complex of one oxygen vacancy and 2 fluorine atoms near the a-Al2O3/a-InGaZnO4 interface, 1.5 Å into the amorphous InGaZnO4 from interface 1
functional: r2SCAN meta-GGA
remark: one site in one model; a nearby site is lower; a lower state of another sort isn't counted; a lower structure may be missing; not checked against measurements
EB (bound if positive) relative to 2 separate interstitial F atoms at 6.3 Å in a-InGaZnO4, for EF = E_VBM(a-InGaZnO4): 0.67 eV
E_bind (>0 if bound) with respect to 2 separate F_i at 6.3 Å inside a-InGaZnO4, EF at the a-InGaZnO4 mid-gap: 2.23 eV